DFT results

- PtSeS (space group #164), configurationally random alloy: HSE least direct gap at the points calculated 1.31 eV
- ZrTeSe (space group #164), configurationally random alloy: HSE least direct gap at the points calculated 1.21 eV